{"formula": "Na₆OS₅", "sg": "P31m", "case": "+2.4% biaxial strain in the (0001) plane", "xc": "PET-OMAD-S (machine-learned potential)", "mean atomic volume [Å^3/atom]": 22}
{"formula": "CrMgO₂", "sg": "R3̄m", "xc": "DFT-LDA", "remark": "not the ground state", "magnetization M [μB per atom]": 0.5}
{"formula": "CdGeO₇SiSn", "sg": "P1", "case": "-1.2% uniaxial strain along [010]", "xc": "mBJ", "computed band gap E_g [eV]": 4.3}
{"formula": "In4Cl3Br", "sg": "P4/mmm", "xc": "DFT (PBEsol)", "density [g cm⁻³]": 5.022, "average distance from each atom to its closest neighbor [angstrom]": 3.248, "a [angstrom]": 3.768, "c lattice constant [angstrom]": 15.03, "average In-site bond length (first coordination sphere) [angstrom]": 3.406}